Within DFT (r2SCAN), iridium(IV) oxide in P4<sub>2</sub>/mnm (remark: not checked against measurements) is found to have a contribution of open sheets to the total Fermi surface area of 100 %.